* HfVGe (hafnium vanadium germanide) (P4/nmm), (100) surface plane, 11.0 Å thick film: HSE06 calculated bandgap energy 0.00 eV
* SrC2 (strontium carbide) (C2/m): r2SCAN+D4 calculated bandgap energy 2.78 eV
* RhPt2Zn (I4/mmm), (100) surface, 5.8 Å film: optPBE-vdW calculated bandgap energy 0.00 eV
* Ca4AuSnN2 (Amm2), (110) surface, 7.1 Å film: v2-sregTM calculated bandgap energy 0.00 eV
* TiNi2Si2 (titanium nickel silicide) (P4/nmm), (100) surface plane, 5.4 Å thick film: r2SCAN calculated bandgap energy 0.00 eV
* Ba2Pt6GeAs (R-3m), (11-20) surface, 10.0 Å film: HSEsol calculated bandgap energy 0.00 eV
* CuTaVO6 (copper tantalum vanadium oxide) (P1): PBEsol+DMFT (remark: not the ground state; doubtful: the cells may differ in a second way, such as a distortion that only some of them made, so their differences needn't come from the stated change) calculated bandgap energy 1.71 eV
* ZrInSeS (R3m), (11-20) surface plane, 5.4 Å thick film: optB86b-vdW calculated bandgap energy 0.00 eV